Calculated properties

We ran r2SCAN+D4 on MoO3·H2O in P1 and found that its net spin moment is 0.00 μB/atom.
We ran DFT-r2SCAN on δ-lithium aluminate and found that its ε$_∞$ is 3.00, its lowest optical phonon frequency is 187 1/cm, its top of the phonon spectrum at Γ with the LO–TO correction applied is 860 1/cm and its inverse effective dielectric constant (1/ε$_∞$ − 1/ε_0) is 0.264.
We ran HSE06+D3 on GaSeBr in P3m1, No. 156 and found that its calculated energy gap is 2.67 eV.
When PdSiS$_3$ in Pmma, No. 51 is calculated with DFT-HSE06, the cell volume per atom is 25.9 A^3/atom.
When Cs2LiAgBr4 in P-4m2 is calculated with DFT-r2SCAN, the theoretical density is 4.30 g/cm³, the energy relative to competing phases is 29 meV per atom and the E$_{coh}$ per atom is 2.95 eV atom⁻¹.
When RaHCl in P4/nmm, No. 129 is calculated with time-dependent LDA, the main peak position of the TDDFT energy-loss function is 23.0 eV.
We ran DFT-HSE06 on stannite SnHgCu$_2$Te$_4$ and found that its heat of formation is -0.28 eV atom⁻¹.
We ran DFT-HSE06 on SrO$_2$ (strontium peroxide) in I4/mmm, No. 139 and found that its calculated energy gap is 4.68 eV.